r2SCAN+rVV10 run on K2LiNp3S8 (P1) finished: μ_0M = 0.22 T
HSE run on CsPuVCl₆ (P312) finished: calculated direct band gap = 3.69 eV
r²SCAN run on Pd₅Bi₄ (I4/m) finished: palladium 4d occupation number per atom = 9.3, occupied Pd 4d band center relative to the Fermi level = -2.97 eV, bismuth 6s occupation number per atom = 1.8, occupied Bi 6s band center relative to the Fermi level = -10.99 eV, bismuth 6p occupation number per atom = 3.1, occupied Bi 6p band center relative to the Fermi level = -3.09 eV
r²SCAN run on UNi₅ (F4̄3m) finished: average volume per atom = 12.6 Å³/atom
r2SCAN+rVV10 run on BiXeF₉ (P1̄) finished: V_zz(Bi) = 22.9 ×10²¹ V/m², Bi-site field-gradient asymmetry parameter = 0.23, Bi quadrupolar coupling constant C_Q (absolute value) = 234 MHz, highest ν_NQR(Bi) = 38.8 MHz, V_zz(Xe) = -259 ×10²¹ V/m², Xe-site field-gradient asymmetry parameter = 0.02
r2SCAN+U run on Rb₃Pb₂MnF₉ (P3̄m1) finished: enthalpy of formation = -2.78 eV per atom
r2SCAN+rVV10 run on Re₂O₅(SO₄)₂ (Pbcm) finished: in-plane effective electron mass m*_e,∥ = 3.8 m₀, electron DOS effective mass = 11 m₀, effective density of states in the conduction band at room temperature = 8.7e+20 per cm³, spacing of the two lowest CBs = 0.00 eV, effective mass of a hole (m*_h) = 19 m₀, hole mass m_h along the layers = 14 m₀
r2SCAN shifted to the HSE06 gap run on CaAgGaF6 (P-31c) finished: static index of refraction (electronic only) = 1.48, electronic dielectric constant = 2.20, RI at 589 nm = 1.49, double refraction at long wavelengths = 0.021, birefringence Δn at 589 nm = 0.022, Abbe value = 75